DFT results

## Ta2CSb [P63/mmc, #194]
SevenNet-0 (machine-learned potential) results
bulk modulus K: 160 GPa

## ordered CaAg4Zn0.5Hg0.5 [P-6m2, #187]
r²SCAN results
bulk modulus K: 74 GPa